First-principles data

Formula  Symmetry  Theory  Remark  Onset of direct absorption at 1 per μm [eV]  Calculated onset above band gap [eV]  Onset of direct absorption at 10 per μm [eV]  Direct absorption at 589 nm [per μm]  Efficiency of an ideal solar cell 0.5 μm thick by direct absorption [%]
Er(IO₃)₃·2H₂O  P-1  r2SCAN+rVV10 shifted to the HSE06 gap  4f levels left out  5.26  0.07  5.41  0.00  0.0